With r2SCAN+rVV10, we obtain for La$_{5}$PTe$_{4}$ (#139) a ⟨V$_{Bader}$⟩(La) of 24.4 Å³, a ⟨V$_{Bader}$⟩(P) of 36.1 Å³ and a ⟨V$_{Bader}$⟩(Te) of 41.7 Å³.
With r2SCAN, we obtain for CaAu$_{4}$In$_{5}$ (#12) a ⟨V$_{Bader}$⟩(Ca) of 13.6 Å³, a ⟨V$_{Bader}$⟩(Au) of 27.4 Å³ and a ⟨V$_{Bader}$⟩(In) of 22.1 Å³.
Calculations on Zr3Pd3ZnIn2 (Amm2) with r2SCAN yield a ⟨V$_{Bader}$⟩(Zr) of 15.0 Å³, a ⟨V$_{Bader}$⟩(Pd) of 22.2 Å³, a ⟨V$_{Bader}$⟩(Zn) of 15.6 Å³ and a ⟨V$_{Bader}$⟩(In) of 20.7 Å³.
With r2SCAN+rVV10, we obtain for Sc$_{5}$Sb$_{4}$Te (#71) a ⟨V$_{Bader}$⟩(Sc) of 12.2 Å³, a ⟨V$_{Bader}$⟩(Sb) of 38.1 Å³ and a ⟨V$_{Bader}$⟩(Te) of 37.8 Å³.
With r2SCAN+rVV10, we obtain for C18H14FN3O2S2 (P-1) a ⟨V$_{Bader}$⟩(C) of 9.5 Å³, a ⟨V$_{Bader}$⟩(H) of 6.3 Å³, a ⟨V$_{Bader}$⟩(O) of 15.8 Å³, a ⟨V$_{Bader}$⟩(N) of 13.3 Å³, a ⟨V$_{Bader}$⟩(S) of 24.2 Å³ and a ⟨V$_{Bader}$⟩(F) of 16.1 Å³.
Calculations on SrMn$_{2}$Cl$_{6}$ (#162) with r2SCAN+U+rVV10 yield a ⟨V$_{Bader}$⟩(Sr) of 19.1 Å³, a ⟨V$_{Bader}$⟩(Mn) of 11.2 Å³ and a ⟨V$_{Bader}$⟩(Cl) of 31.2 Å³.
Calculations on aluminum thallium sulfate (TlAl(SO$_{4}$)$_{2}$) (#164) with r2SCAN yield a ⟨V$_{Bader}$⟩(Tl) of 30.0 Å³, a ⟨V$_{Bader}$⟩(Al) of 3.1 Å³, a ⟨V$_{Bader}$⟩(S) of 3.4 Å³ and a ⟨V$_{Bader}$⟩(O) of 15.5 Å³.
With r2SCAN, we obtain for La$_{8}$CuAu$_{2}$ (#12) a ⟨V$_{Bader}$⟩(La) of 29.4 Å³, a ⟨V$_{Bader}$⟩(Cu) of 30.1 Å³ and a ⟨V$_{Bader}$⟩(Au) of 35.6 Å³.
Calculations on Ba$_{3}$Au$_{3}$In$_{8}$ (#71) with r2SCAN yield a ⟨V$_{Bader}$⟩(Ba) of 27.9 Å³, a ⟨V$_{Bader}$⟩(Au) of 28.9 Å³ and a ⟨V$_{Bader}$⟩(In) of 27.7 Å³.
With r2SCAN, we obtain for MgGa9Al2 (P4/mmm) a ⟨V$_{Bader}$⟩(Mg) of 6.3 Å³, a ⟨V$_{Bader}$⟩(Ga) of 19.4 Å³ and a ⟨V$_{Bader}$⟩(Al) of 14.1 Å³.
Calculations on Eu$_{3}$O$_{4}$Br (#63) with r2SCAN yield a ⟨V$_{Bader}$⟩(Eu) of 16.4 Å³, a ⟨V$_{Bader}$⟩(O) of 15.5 Å³ and a ⟨V$_{Bader}$⟩(Br) of 35.5 Å³.
With r2SCAN+rVV10, we obtain for Rb$_{3}$LaSc$_{2}$Te$_{6}$ (#12) a ⟨V$_{Bader}$⟩(Rb) of 29.7 Å³, a ⟨V$_{Bader}$⟩(La) of 23.4 Å³, a ⟨V$_{Bader}$⟩(Sc) of 12.3 Å³ and a ⟨V$_{Bader}$⟩(Te) of 49.0 Å³.
Calculations on Na$_{4}$CdZnSi$_{4}$O$_{12}$ (#5) with r2SCAN yield a ⟨V$_{Bader}$⟩(Na) of 8.7 Å³, a ⟨V$_{Bader}$⟩(Cd) of 16.4 Å³, a ⟨V$_{Bader}$⟩(Zn) of 10.7 Å³, a ⟨V$_{Bader}$⟩(Si) of 2.9 Å³ and a ⟨V$_{Bader}$⟩(O) of 17.6 Å³.
Calculations on Li$_{3}$AgHg (#15) with r2SCAN yield a ⟨V$_{Bader}$⟩(Li) of 3.8 Å³, a ⟨V$_{Bader}$⟩(Ag) of 34.0 Å³ and a ⟨V$_{Bader}$⟩(Hg) of 38.4 Å³.
Calculations on NaGdTiO$_{4}$ (#57) with r2SCAN yield a ⟨V$_{Bader}$⟩(Na) of 9.0 Å³, a ⟨V$_{Bader}$⟩(Gd) of 14.2 Å³, a ⟨V$_{Bader}$⟩(Ti) of 7.0 Å³ and a ⟨V$_{Bader}$⟩(O) of 14.5 Å³.
With r2SCAN, we obtain for NaBeCrSe$_{3}$ (#63) a ⟨V$_{Bader}$⟩(Na) of 10.1 Å³, a ⟨V$_{Bader}$⟩(Be) of 2.3 Å³, a ⟨V$_{Bader}$⟩(Cr) of 10.7 Å³ and a ⟨V$_{Bader}$⟩(Se) of 32.7 Å³.